We ran DFT (r2SCAN) on the point defect I(Se) in zinc-blende BeSe (space group F-43m) (substitution level 1/27) (remark: doubtful) and found that its energy of substitution is 3.3 eV.

We ran DFT (r2SCAN) on the point defect Al(Pt) in monoclinic Pt2Rh2Ti3 (space group C2/m) (substitution level 1/8) and found that its energy of substitution is 0.5 eV.

We ran vdW-DF3-opt1 on the point defect Nb(Ti) in hexagonal Cu2Ti (space group P6/mmm) (substitution level 1/9) and found that its energy of substitution is 0.2 eV.

We ran PET-OMat-S (machine-learned potential) on the point defect Pb(Al) (14-fold site) in monoclinic Al8Mn4Lu (space group C2/m) (substitution level 1/16) and found that its energy of substitution is 1.8 eV.

We ran r2SCAN+rVV10 on a vanadium dopant on a zirconium site (site 2 of 2) in orthorhombic Bi2Ni4Zr3Sb2 (space group Fmm2) (substitution level 1/9) and found that its energy of substitution is 2.2 eV.

We ran DFT (r2SCAN) on N substituting for P in LiMnPO5 (space group P-1) (1 in 4) and found that its energy of substitution is 10.2 eV.

We ran r2SCAN+rVV10 on the point defect O(Cl) (site 2 of 2) in rhombohedral SnCu2Cl6 (space group R3) (substitution level 1/24) and found that its energy of substitution is 0.8 eV.

We ran WC on the point defect Sb(Te) in monoclinic Sn2SSe2Te (space group C2/m) (substitution level 1/4) (remark: doubtful: it includes the strain energy of another functional's geometry) and found that its energy of substitution is 0.9 eV.

We ran r2SCAN+rVV10+SOC on the point defect Y(La) in tetragonal PdRuLaSi2 (space group I-4m2) (substitution level 1/9) (remark: doubtful: it includes the strain energy of another functional's geometry) and found that its energy of substitution is -0.2 eV.

We ran DFT (r2SCAN) on the point defect I(Te) (next to 2 Cd and 2 Mg) in monoclinic Cd2MgSTe2 (space group Cm) (substitution level 1/12) and found that its energy of substitution is 0.9 eV.

We ran vdW-DF on Zn substituting for Cu in CuHf2Bi3 (space group P-4m2) (1 in 4) (remark: doubtful: it includes the strain energy of another functional's geometry) and found that its energy of substitution is -0.4 eV.

When the point defect Mg(Zn) (next to 7 Cu, 1 Pt and 6 Zn) in trigonal Zn3Cu2Pt (space group P-3m1) (substitution level 1/18) is calculated with DFT (r2SCAN), the energy of substitution is -0.1 eV.

We ran optB86b-vdW on the point defect Zr(Hf) in monoclinic HfGe2 (space group C2/c) (substitution level 1/10) (remark: doubtful: it includes the strain energy of another functional's geometry) and found that its energy of substitution is -0.4 eV.

We ran MACE-MPA-0 (machine-learned potential) on Ag substituting for In in Hf6RuIn2 (space group P-62m) (1 in 6) and found that its energy of substitution is 0.6 eV.

We ran rVV10 on the point defect Al(In) (3-fold site) in rhombohedral In3Se4 (space group R-3m) (substitution level 1/12) and found that its energy of substitution is -0.4 eV.

When the point defect Si(Ge) in tetragonal GaFe6Ge (space group P4/mmm) (substitution level 1/4) is calculated with PET-OMat-S (machine-learned potential), the energy of substitution is -0.6 eV.

We ran DFT-PBEsol on Al substituting for B (site 1 of 3) in Nb2B3 (space group C2/c) (1 in 30) and found that its energy of substitution is 3.6 eV.

We ran optB88-vdW on the point defect In(Sr) in double perovskite TaAlSr2O6 (space group Fm-3m) (substitution level 1/8) (remark: doubtful: it includes the strain energy of another functional's geometry) and found that its energy of substitution is 6.3 eV.

When the point defect Ni(Pt) (site 3 of 4) in tetragonal AuPd2Pt9 (space group P4/mmm) (substitution level 1/36) is calculated with DFT-PBEsol, the energy of substitution is 0.1 eV.

We ran hybrid DFT (HSE06) on the point defect Br(Te) in tetragonal ZnCu2GeTe4 (space group I-4) (substitution level 1/16) (remark: doubtful: it includes the strain energy of another functional's geometry) and found that its energy of substitution is 0.5 eV.

When a vanadium dopant on a tantalum site in trigonal TaSi2 (space group P3112) (substitution level 1/9) is calculated with PET-MAD-S 1.6 (machine-learned potential), the energy of substitution is 0.2 eV.

When the point defect W(Nb) in trigonal Nb2HfC3 (space group P-3m1) (substitution level 1/8) is calculated with r2SCAN+SOC, the energy of substitution is 1.7 eV.

We ran DFT (r2SCAN) on the point defect Au(Si) in hexagonal SiO2 (space group P6322) (substitution level 1/12) and found that its energy of substitution is 13.4 eV.

When Pb substituting for Sb (site 2 of 2) in AuSb4Te7 (space group P-3m1) (1 in 12) is calculated with rVV10, the energy of substitution is -0.4 eV.